Computed values

Q: What does HSE06 give for CsKNa2Mg4P4 (I4mm)?
A: The calculated minimum direct band gap is 1.940 eV.

Q: What does HSE06 give for Mg3Cd2ZnTe6 (P-4m2) (+0.5% uniaxial strain along [001])?
A: The calculated minimum direct band gap is 2.326 eV, the energy difference ΔE with respect to the unstrained lattice is 0.053 meV/atom and the uniaxial stress σ (positive in tension) is 0.130 GPa.

Q: What does r2SCAN give for KB2BiO6 (R-3)?
A: The calculated minimum direct band gap is 2.689 eV.

Task: estimate the HSE06+D3 result for InGeTe3 (R-3) (-3% biaxial strain in the (0001) plane).
Answer: calculated minimum direct band gap 0.955 eV, energy difference ΔE with respect to the unstrained lattice 19.00 meV/atom and direction-averaged in-plane stress σ_ip (positive for tension) -3.204 GPa